Simulation summary

compound & symmetry & theory & result & measured \\
\hline
cubic Cu2 Zn1 Zr1 & No. 225 & r2SCAN & crystal density 8.06 g/cm³; energy above the lowest-energy combination of other phases -3 meV per atom; crystal binding energy relative to isolated atoms 3.99 eV atom⁻¹; N(EF) 0.31 per eV per atom & - \\
tetragonal Br1 La1 Pt1 & No. 129 & r²SCAN+rVV10 & crystal density 9.13 g/cm³; energy above the lowest-energy combination of other phases 50 meV per atom; crystal binding energy relative to isolated atoms 5.57 eV atom⁻¹; N(EF) 0.33 per eV per atom & - \\
α-FeSO4 & No. 63 & r2SCAN & crystal density 3.65 g/cm³; crystal binding energy relative to isolated atoms 4.63 eV atom⁻¹ & density 3.65 g/cm³ (α, CrVO4 type, powder, X-ray density) \\
orthorhombic Co4 Na1 Se4 & No. 25 & r2SCAN & crystal density 4.75 g/cm³; energy above the lowest-energy combination of other phases 78 meV per atom; crystal binding energy relative to isolated atoms 3.72 eV atom⁻¹; N(EF) 0.38 per eV per atom & - \\